[r2SCAN on HSE06 geometries] baddeleyite-type HfO2, F–In complex (F_O–In_Hf), charge -1, spin 1/2, on the O site with 3 Hf at a mean 2.08 Å, about C1 symmetry, nucleus: O with 3 Hf at 2.07 to 2.19 Å and 1 In at 2.41 Å, 2.41 Å from the atom with the most spin (remark: this charge is never the stable one; in a test radical the isotropic part was over 25% off the all-electron value): isotropic hyperfine parameter a for ¹⁷O = -71.1 MHz, anisotropic ¹⁷O hyperfine coupling constant b (A∥ = a + 2b) = -2.98 MHz